First-principles data

Formula, Symmetry, Functional, Result
Li3GdAs2, P-3m1, GGA-PBEsol, lowest optical phonon at the zone centre (negative if imaginary) 114.4 cm⁻¹
BiGa3Se6, Pm, HSE06+D3(BJ), formation energy -0.53 eV per atom